Computed values

Q: What does GGA-PBE give for open-framework silicon (Si24)?
A: The structural energy difference relative to the I-43m form is 8.95 meV per atom.